DFT results

* tetragonal N4ScVZr2 (space group I4/mmm): r2SCAN meta-GGA density 6.13 g/cc, energy above the lowest-energy combination of other phases 35 meV atom⁻¹, cohesive energy 6.75 eV atom⁻¹, N(E_F) 0.17 per eV per atom
* C15 HfW2 (space group Fd-3m): r2SCAN meta-GGA density 16.62 g/cc, energy above the lowest-energy combination of other phases -166 meV atom⁻¹, cohesive energy 7.60 eV atom⁻¹, N(E_F) 0.36 per eV per atom; vs measured: density = 17.03 g/cm³ (Cu2Mg type)
* monoclinic Li11O16P4 (space group P21/m): r2SCAN meta-GGA density 2.40 g/cc, energy above the lowest-energy combination of other phases 40 meV atom⁻¹, cohesive energy 4.96 eV atom⁻¹
* tetragonal Pb15PtS32 (space group I4): HSE06 hybrid DFT density 6.22 g/cc, energy above the lowest-energy combination of other phases 70 meV atom⁻¹
* cubic Cr3Te4 (space group I-43m): r2SCAN meta-GGA density 6.16 g/cc, energy above the lowest-energy combination of other phases 59 meV atom⁻¹, cohesive energy 3.19 eV atom⁻¹, N(E_F) 0.26 per eV per atom
* cubic perovskite barium ruthenate (space group Pm-3m): r2SCAN meta-GGA density 7.35 g/cc, energy above the lowest-energy combination of other phases 31 meV atom⁻¹, cohesive energy 5.39 eV atom⁻¹, N(E_F) 0.25 per eV per atom
* Ag2CdGeSe4 (space group P-42m): r2SCAN+rVV10 density 5.71 g/cc, energy above the lowest-energy combination of other phases 40 meV atom⁻¹, cohesive energy 3.13 eV atom⁻¹
* orthorhombic AlCsF6Zn (space group Imma): r2SCAN+rVV10 density 4.41 g/cc, energy above the lowest-energy combination of other phases -38 meV atom⁻¹, cohesive energy 4.64 eV atom⁻¹
* rhombohedral H16Ru3Sr5 (space group R3m): r2SCAN meta-GGA density 4.35 g/cc, energy above the lowest-energy combination of other phases 29 meV atom⁻¹, cohesive energy 3.35 eV atom⁻¹
* tetragonal CuLa4Sb4 (space group P-4m2): r2SCAN meta-GGA density 6.42 g/cc, cohesive energy 4.61 eV atom⁻¹, N(E_F) 0.28 per eV per atom
* triclinic Ag8Al7F32Tc (space group P-1): r2SCAN meta-GGA density 4.87 g/cc, cohesive energy 4.55 eV atom⁻¹
* orthorhombic NbO6RbTe (space group Imma): r2SCAN+rVV10 density 4.93 g/cc, energy above the lowest-energy combination of other phases -90 meV atom⁻¹, cohesive energy 5.13 eV atom⁻¹
* tetragonal lithium chromium titanate (space group P4122): r2SCAN+U density 3.94 g/cc, energy above the lowest-energy combination of other phases -10 meV atom⁻¹
* cristobalite-like germanium diselenide (space group I-42d): r2SCAN+rVV10 density 4.73 g/cc, energy above the lowest-energy combination of other phases -34 meV atom⁻¹, cohesive energy 3.46 eV atom⁻¹; vs measured: GeSe2 (amorphous): density = 4.16 g/cm³ (293 K); GeSe2 (phase not stated): cohesive energy = 3.14 eV per atom (heats of formation)
* orthorhombic GaIrO8V2 (space group Pnnm): r2SCAN+U density 5.74 g/cc, energy above the lowest-energy combination of other phases 24 meV atom⁻¹
* monoclinic Ce2GdRb8S12Ta (space group C2): r2SCAN+rVV10 density 4.05 g/cc, energy above the lowest-energy combination of other phases 74 meV atom⁻¹, cohesive energy 4.39 eV atom⁻¹
* monoclinic Ca3F16Mg5 (space group P2/c): r2SCAN+rVV10 density 3.21 g/cc, energy above the lowest-energy combination of other phases 26 meV atom⁻¹, cohesive energy 5.25 eV atom⁻¹
* cubic O8SnZn6 (space group Fm-3m): r2SCAN meta-GGA density 6.65 g/cc, energy above the lowest-energy combination of other phases 139 meV atom⁻¹, cohesive energy 3.87 eV atom⁻¹
* cubic Cu3Ge4Pd12 (space group I-43d): r2SCAN meta-GGA density 10.64 g/cc, energy above the lowest-energy combination of other phases 99 meV atom⁻¹, cohesive energy 4.31 eV atom⁻¹, N(E_F) 0.36 per eV per atom
* YZrSiS2 (space group P4/nmm): r2SCAN meta-GGA density 4.54 g/cc, energy above the lowest-energy combination of other phases 156 meV atom⁻¹, cohesive energy 5.72 eV atom⁻¹, N(E_F) 0.30 per eV per atom
* monoclinic calcium peroxide (space group C2/c): r2SCAN meta-GGA density 3.24 g/cc, energy above the lowest-energy combination of other phases -5 meV atom⁻¹, cohesive energy 4.75 eV atom⁻¹; vs measured: CaO2 (I4/mmm): density = 3.23 g/cm³
* cubic LaPd3S4 (space group Pm-3n): r2SCAN meta-GGA density 6.28 g/cc, energy above the lowest-energy combination of other phases -40 meV atom⁻¹, cohesive energy 4.63 eV atom⁻¹, N(E_F) 0.44 per eV per atom
* Sn12Ge2IrTaO32 (space group Fmmm): HSE06 hybrid DFT density 7.32 g/cc
* orthorhombic CoLa8Ni3O16 (space group Pmma): r2SCAN+U density 6.92 g/cc, energy above the lowest-energy combination of other phases 11 meV atom⁻¹